Q: What does LDA (VWN) give for MgLa2InN in P4/mmm?
A: The electronic density of states near the Fermi level (within about 0.2 eV) is 0.395 states/eV per atom.

Q: What does r2SCAN+SOC give for Na3Ca3AsSb2 in P-62m?
A: The average volume per atom is 27.4 A^3/atom.